Calculated properties

| Crystal | Case | Functional | Remark | Result |
|---|---|---|---|---|
| amorphous Si3N4 with 4.3×10¹⁴ cm⁻² NH2 and 4.3×10¹⁴ cm⁻² NH | MoCl5 adsorbed on a full inhibitor layer of methanesulfonic acid (bound by MeSO3H + NH2* → CH3SO3* + NH3; 3.4 per nm²), A = 1.16 nm², P = 10 Pa | transition-state theory on rev-vdW-DF2//r²SCAN+rVV10 | not checked against measurements; one patch of a glass that a learned potential made; the slab has a lower form; with estimated vibrations | log10 of the equilibrium fractional coverage by the intact molecule, ignoring reactions (400 °C) -10.4 |
| clean (100)-oriented TiN surface | bis(tert-butylimido)bis(dimethylamido)molybdenum adsorbed on a full inhibitor layer of aniline (bound by aniline → C6H6N* + ½ H2; 4.5 per nm²), less one molecule per cell,, A = 1.78 nm², P = 10 Pa | transition-state theory on optB88-vdW//r²SCAN+rVV10 | not checked against measurements; with estimated vibrations | log10 of the equilibrium fractional coverage by the intact molecule, ignoring reactions (250 °C) -6.9 |
| low-cristobalite SiO2(101) carrying 4.9 surface-bound Cl per nm² | Mo(CO)6 adsorbed, A = 1.63 nm², P = 10 Pa | transition-state theory on optB88-vdW//r²SCAN+rVV10 | not checked against measurements | log10 of the equilibrium fractional coverage by the intact molecule, ignoring reactions (250 °C) -8.0 |
| amorphous Al2O3 with 7.2 OH per nm² | MoO2Cl2 adsorbed on a full inhibitor layer of 1,2-ethanedithiol (bound by ethanedithiol + OH* → C2H5S2* + H2O; 2.7 per nm²), less one molecule per cell,, 1.11 nm² cell, gas at 10 Pa | transition-state theory on r²SCAN+rVV10 | not checked against measurements; one patch of a glass that a learned potential made; the slab has a lower form; with estimated vibrations | log10 of the equilibrium fractional coverage by the intact molecule, ignoring reactions (400 °C) -3.7 |
| clean (110) surface of tungsten | MoOCl4 adsorbed on a full inhibitor layer of butanethiol (bound by BuSH → C4H9* + S* + ½ H2; 2.7 per nm²), less one molecule per cell,, A = 1.48 nm², P = 10 Pa | transition-state theory on optB88-vdW//r²SCAN+rVV10 | not checked against measurements; with estimated vibrations | log10 of the equilibrium fractional coverage by the intact molecule, ignoring reactions (400 °C) 0.0 |
| clean (10-10) surface of ruthenium | MoO2Cl2 adsorbed, A = 0.92 nm², P = 10 Pa | transition-state theory on rev-vdW-DF2//r²SCAN+rVV10 | this method missed its lab check on desorption; its electronic state is in doubt; r2SCAN+rVV10's magnetism here may be an artefact | log10 of the equilibrium fractional coverage by the intact molecule, ignoring reactions (250 °C) 0.0 |
| a-MoO3 surface (4.1 OH nm⁻²) representing the native oxide of molybdenum | butanethiol adsorbed, A = 1.46 nm², P = 10 Pa | transition-state theory on HSE06-D3(BJ)//r²SCAN+rVV10 | not checked against measurements; one patch of a glass that a learned potential made | log10 of the equilibrium fractional coverage by the intact molecule, ignoring reactions (250 °C) -6.4 |
| a-Ta2O5 with a surface OH coverage of 4.7 per nm² | MoO2Cl2 adsorbed on a full inhibitor layer of aniline (bound by aniline + OH* → C6H6N* + H2O; 3.9 per nm²), less one molecule per cell,, A = 1.27 nm², P = 10 Pa | transition-state theory on optB88-vdW//r²SCAN+rVV10 | not checked against measurements; one patch of a glass that a learned potential made; the slab has a lower form; with estimated vibrations | log10 of the equilibrium fractional coverage by the intact molecule, ignoring reactions (400 °C) -8.5 |
| a-HfO2 with a surface OH coverage of 6.7 per nm² | tetrakis(dimethylamido)hafnium adsorbed on a full inhibitor layer of trimethoxy(phenyl)silane (bound by SiPh(OMe)3 + H* → SiC8H11O2* + CH4O; 2.5 per nm²), A = 1.19 nm², P = 10 Pa | transition-state theory on HSE06-D3(BJ)//r²SCAN+rVV10 | not checked against measurements; one patch of a glass that a learned potential made; with estimated vibrations | log10 of the equilibrium fractional coverage by the intact molecule, ignoring reactions (250 °C) -7.7 |
| hydroxylated m-ZrO2(-111) surface (4.5 bridging OH/nm²) | tricarbonyl(trimethylenemethane)ruthenium adsorbed on a full inhibitor layer of aniline (bound by aniline + OH* → C6H6N* + H2O; 2.3 per nm²), less one molecule per cell,, A = 1.33 nm², P = 10 Pa | transition-state theory on ωB97M-V//r²SCAN+rVV10 | not checked against measurements; with estimated vibrations | log10 of the equilibrium fractional coverage by the intact molecule, ignoring reactions (250 °C) -2.8 |
| clean (110) surface of molybdenum | tetrakis(dimethylamido)hafnium adsorbed on a full inhibitor layer of pyridine (bound by pyridine → C5H4N* + ½ H2; 4.6 per nm²), less one molecule per cell,, A = 1.54 nm², P = 10 Pa | transition-state theory on r²SCAN+rVV10 | not checked against measurements; with estimated vibrations | log10 of the equilibrium fractional coverage by the intact molecule, ignoring reactions (250 °C) -9.1 |